Computed values

r2SCAN gives W9Si (P4/nmm) a density of 17.99 g/cm^3, a formation energy ΔE$_{cp}$ relative to the most competing phases of 2 meV per atom, a cohesion energy of 7.68 eV per atom and an electronic density of states at the Fermi level N(E$_F$) of 0.34 per eV per atom.

r2SCAN gives Bi1 O5 Ru1 Si1 (#15) a density of 7.25 g/cm^3, a formation energy ΔE$_{cp}$ relative to the most competing phases of 124 meV per atom and a cohesion energy of 5.22 eV per atom.

r²SCAN+U gives Co1 Mn1 O5 Y1 (#15) a density of 5.28 g/cm^3 and a formation energy ΔE$_{cp}$ relative to the most competing phases of 13 meV per atom.

r2SCAN gives Fe3 La1 O6 (#5) a density of 5.48 g/cm^3, a formation energy ΔE$_{cp}$ relative to the most competing phases of 121 meV per atom and a cohesion energy of 5.61 eV per atom.